First-principles data

bare TiN(100), dichlorobis(cyclopentadienyl)hafnium adsorbed, 1.16 nm² cell, gas at 10 Pa by transition-state theory on r2SCAN+rVV10 (remark: not checked against measurements) => log10(equilibrium coverage) of the molecularly adsorbed species at 250 °C, as a fraction of sites and with reactions neglected -1.3
amorphous Si₃N₄ with 4.3×10¹⁴ cm⁻² NH₂ and 4.3×10¹⁴ cm⁻² NH, HfCl4 adsorbed on a full inhibitor layer of 1,2-ethanedithiol (bound by ethanedithiol + NH2* → C2H5S2* + NH3; 3.4 per nm²), less one molecule per cell,, 1.16 nm² surface unit cell, gas-phase pressure of 10 Pa by transition-state theory on r2SCAN+rVV10 (remark: not checked against measurements; one patch of a glass that a learned potential made; the reference layer relaxed to a lower form; the slab has a lower form; with estimated vibrations) => log10(equilibrium coverage) of the molecularly adsorbed species at 250 °C, as a fraction of sites and with reactions neglected -2.1